First-principles data

We ran WC on Te substituting for Br in a sheet of NbS2Br2 (1 in 12) and found that its valence band maximum below the vacuum level is 5.49 eV.
When the (010) surface of Sr2ScBiO6 in P21/c (5.8 Å film) is calculated with GGA-PBEsol, the valence band maximum below the vacuum level is 5.11 eV.